SCAN gives the (100) surface of TaNbN2 (Amm2) (13.3 Å film) (remark: doubtful: it includes the strain energy of another functional's geometry) a surface energy of 3.29 J/m².

GGA-PBE predicts that B substituting for Si (site 3 of 6) in Si6Ge5Sn (P3m1) (1 in 18) has a density of states within about 0.4 eV of the Fermi level of 0.075 states/eV per atom.

HSEsol gives In<sub>2</sub>Al<sub>3</sub>P<sub>3</sub>As<sub>2</sub> (R3m) a theoretical smallest direct gap of 2.254 eV.

GGA-PBEsol gives Hg<sub>Zn</sub> (site 3 of 3) in Mg<sub>3</sub>Zn<sub>3</sub>S<sub>5</sub>Se (P3m1) (1/9 substitution) a lattice constant a of 3.939 Å, a lattice constant c of 19.38 Å, a mean distance from the doped site to its 4 nearest neighbours of 2.587 Å and a change in volume per atom of 1.461 %.

PET-OMat-S (machine-learned potential) predicts that GaAl<sub>2</sub>B<sub>3</sub>As<sub>6</sub> (Cm) has a formation energy of -0.05 eV per atom.

GGA-PBEsol gives the (110) surface of CoNi<sub>3</sub>B<sub>2</sub> (Fmm2) (5.4 Å slab) a mean distance to the nearest neighbour of 2.016 Å, a distance between the film's outermost nuclei of 4.578 Å and a shortest distance between two atoms of 1.992 Å.

HSE06+D3(BJ) gives Ge<sub>Al</sub> (site 2 of 4) in Al<sub>4</sub>Te<sub>2</sub>SeS (P3m1) (1/16 substitution) a theoretical widest gap near the Fermi level of 0.791 eV and a theoretical gap between filled and empty levels of 0.000 eV.

GGA-PBEsol predicts that the (11-20) surface of strontium subnitride (Sr<sub>2</sub>N) (R-3m) (9.5 Å slab) has a mean distance to the nearest neighbour of 2.414 Å, a distance between the film's outermost nuclei of 7.658 Å and a shortest distance between two atoms of 2.334 Å.

GGA-PBEsol predicts that chalcopyrite In<sub>0.5</sub>Ga<sub>0.5</sub>P has a theoretical widest gap near the Fermi level of 1.100 eV and a theoretical gap between filled and empty levels of 1.100 eV. Experiment gives In0.5Ga0.5P (phase not stated) a band gap of 1.8 eV.

GGA-PBE predicts that Co substituting for Ru in hcp Ru (P63/mmc) (1 in 36) has a lattice constant a of 2.714 Å, a lattice constant c of 4.285 Å, a mean distance from the doped site to its 12 nearest neighbours of 2.672 Å and a change in volume per atom of -0.581 %.

DFT-LDA predicts that neutral Sc<sub>In</sub> in Sc<sub>2</sub>InN<sub>3</sub> (Immm) (relative to the pure elements, supercell of 30 atoms) (remark: doubtful: it includes the strain energy of another functional's geometry) has a formation energy of -4.62 eV.

DFT-LDA predicts that neutral V<sub>Ru</sub> (site 2 of 2) in OsRu<sub>3</sub>B<sub>8</sub> (Amm2) (relative to the pure elements, supercell of 36 atoms) has a formation energy of 3.95 eV.

GGA-PBEsol predicts that the (001) surface of B33 ZrNi (Cmcm) (10.0 Å film) has a work function of 3.99 eV.

GLLB-SC predicts that a sheet of In2SeS (P3m1) (3 layers) has an electron effective mass of 0.19 electron masses.

PBE+D3(BJ) predicts that N<sub>O</sub> in sapphire (aluminum oxide) (1/24 substitution) has a net spin moment of the cell of 1 μB and a largest spin moment on one atom of 0.884 μB.

DFT-LDA gives the (001) surface of chromium monosilicide (CrSi) (P2<sub>1</sub>3) (11.4 Å slab) (remark: doubtful) a density of states within about 0.2 eV of the Fermi level of 0.991 states/eV per atom.

DFT-LDA predicts that the (010) surface of Pb<sub>4</sub>SnS<sub>5</sub> (Immm) (11.6 Å slab) has an electron affinity of 3.59 eV.

GGA-PBEsol gives Tl<sub>3</sub>InS<sub>4</sub> (I422) a volume of 25.0 Å³ per atom.

RPBE gives the (100) surface of In<sub>2</sub>BAs<sub>3</sub> (Imm2) (9.8 Å slab) (remark: doubtful: it includes the strain energy of another functional's geometry) a surface energy of 0.16 J/m².

DFT-LDA gives a free-standing 2D crystal of molysite (iron(III) chloride) (2 monolayers) (remark: not the ground state) an ionization energy of 7.28 eV.

GGA-PBE predicts that the (11-20) surface of ordered PbSe<sub>0.2</sub>Te<sub>0.8</sub> (R-3m) (4.5 Å slab) (remark: doubtful: it includes the strain energy of another functional's geometry) has a surface energy of 0.21 J/m².

GGA-PBEsol gives Ti<sub>3</sub>InN (Pm-3m) a lattice constant a of 4.150 Å, a density of 6.331 g/cm³, a mean distance to the nearest neighbour of 2.247 Å and a mean distance from Ti to its 2 nearest neighbours of 2.075 Å. As measured, it has a = 4.19 Å (perovskite) and a density of 6.15 g/cm³ (cubic, X-ray density).

GGA-PBEsol gives the (10-10) surface of hcp yttrium (9.3 Å slab) a surface energy of 1.08 J/m².

GGA-PBEsol gives cubic tantalum monocarbide a formation energy of -0.67 eV per atom. In experiments on it, the formation enthalpy is -144.63 kJ/mol (298 K).